orthorhombic BaF4OV(110) surface (Fdd2), outermost layer OF, subsurface F | r2SCAN+U | moment within spheres of topmost atoms (V): 0.72 μB